Formula; System; Method; Remark; Core-level C 1s binding-energy shift (relative to C bonded to 3 H and Si in gaseous SiMe3(NMe2), after adding the adsorbate-free surface's work function) [eV]
O-precovered Ru(0001) (0.25 ML, hcp sites, 2×2); "C atom (bonded to 3 H and Si; C-Si 1.86 Å; one of 2 alike) of intact adsorbed SiMe3(NMe2), coverage = 0.99/nm2"; PBEsol ΔSCF on r²SCAN+rVV10 geometries; "not checked against measurements; the hole is probably overscreened in this small cell"; -0.11